Computed values

At the r2SCAN+rVV10 level, the reaction N-H* + N-ZnEt* → (N)2Zn* + C2H6 (later ligand exchange; following N-H* + ZnEt2 → N-ZnEt* + C2H6; the grafted Zn is bonded to one N and one NH2 of the surface) on β-Si3N4(0001) with 6.0 NH2 and 6.0 NH per nm² (1.50 nm² cell) (remark: this method missed its lab check on barriers; a lower path may exist; may be largely strain) shows an Ea of 1.78 eV and an activation barrier for the reverse reaction, starting from the adsorbed products of 1.22 eV.